According to r2SCAN, IrRh5B4 [C2/m] has a principal EFG component Vzz at the Ir site of 9.55 ×10²¹ V/m², a (Vxx − Vyy)/Vzz at the Ir site of 0.96, a modulus of the iridium nuclear quadrupole coupling e²Qq/h of 188 MHz and a highest zero-field quadrupole resonance frequency of the Ir nuclei of 108 MHz.
At the r2SCAN+rVV10 level, AlAuBa2 [R3m] shows a principal EFG component Vzz at the Au site of 32.3 ×10²¹ V/m², a (Vxx − Vyy)/Vzz at the Au site of 0.00, a modulus of the gold nuclear quadrupole coupling e²Qq/h of 428 MHz and a highest zero-field quadrupole resonance frequency of the Au nuclei of 214 MHz.
At the r2SCAN level, IrMn3 [Pmmn] shows a principal EFG component Vzz at the Ir site of 9.30 ×10²¹ V/m², a (Vxx − Vyy)/Vzz at the Ir site of 0.33, a modulus of the iridium nuclear quadrupole coupling e²Qq/h of 184 MHz and a highest zero-field quadrupole resonance frequency of the Ir nuclei of 93.5 MHz.
At the r2SCAN level, Ba4PtZn3 [Pmm2] shows a principal EFG component Vzz at the Pt site of -17.3 ×10²¹ V/m² and a (Vxx − Vyy)/Vzz at the Pt site of 0.78.
According to r2SCAN, FeGaAl [Pmmm] has a principal EFG component Vzz at the Fe site of -0.95 ×10²¹ V/m² and a (Vxx − Vyy)/Vzz at the Fe site of 0.77.
At the r2SCAN level, PtPdY2 [Pmn2_1] shows a principal EFG component Vzz at the Pt site of -16.7 ×10²¹ V/m² and a (Vxx − Vyy)/Vzz at the Pt site of 0.84.
According to r2SCAN, Mg4PtSi2 [R-3m] has a principal EFG component Vzz at the Pt site of -38.4 ×10²¹ V/m² and a (Vxx − Vyy)/Vzz at the Pt site of 0.00.
According to r2SCAN, YRhIrGe2 [P4/nmm] has a principal EFG component Vzz at the Ir site of 7.65 ×10²¹ V/m² and a (Vxx − Vyy)/Vzz at the Ir site of 0.00.
At the r2SCAN level, In4PtIrSc2 [Amm2] shows a principal EFG component Vzz at the Ir site of 14.5 ×10²¹ V/m², a (Vxx − Vyy)/Vzz at the Ir site of 0.28, a modulus of the iridium nuclear quadrupole coupling e²Qq/h of 286 MHz, a highest zero-field quadrupole resonance frequency of the Ir nuclei of 145 MHz, a principal EFG component Vzz at the Pt site of 16.4 ×10²¹ V/m² and a (Vxx − Vyy)/Vzz at the Pt site of 0.13.
At the r2SCAN level, AlAu2La8 [Imm2] shows a principal EFG component Vzz at the Au site of -6.54 ×10²¹ V/m², a (Vxx − Vyy)/Vzz at the Au site of 0.81, a modulus of the gold nuclear quadrupole coupling e²Qq/h of 86.5 MHz and a highest zero-field quadrupole resonance frequency of the Au nuclei of 47.7 MHz.
At the r2SCAN level, Zn2AuCaSi [I4mm] shows a principal EFG component Vzz at the Au site of -20.7 ×10²¹ V/m² and a (Vxx − Vyy)/Vzz at the Au site of 0.00.
According to r2SCAN+rVV10, GaInHgCl4 [C2/m] has a principal EFG component Vzz at the Hg site of 3.35 ×10²¹ V/m², a (Vxx − Vyy)/Vzz at the Hg site of 0.46, a modulus of the mercury nuclear quadrupole coupling e²Qq/h of 31.4 MHz and a highest zero-field quadrupole resonance frequency of the Hg nuclei of 16.2 MHz.